When BaMgH₂O₂At₂ (No. 8) is calculated with PBEsol, the lowest zone-centre optic mode frequency (negative when imaginary) is 31.77 cm-1, the mean clamped-ion dielectric constant is 4.065 and the zero-frequency electronic refractive index (directional average) is 2.016.